Simulation summary

r2SCAN molecular dynamics gives the recoil ejection of HfF from the surface of surface of amorphous HfO₂, initially bare, where 7.5 O per nm² are each replaced by 2 F (kick along the outward normal to the group HfF as a whole, which has 6 Hf-F bonds to the surface and whose Hf lies 1.82 Å below the highest atom, 1.19 nm² cell at 0 K, one trajectory after a recoil of 8.571 eV) (remark: may be off, as the trajectory didn't conserve energy well; a learned potential made the glass) an increase in potential energy at t = 344.33 fs of 5.82 eV and an increase in potential energy at t = 425.33 fs of 6.53 eV.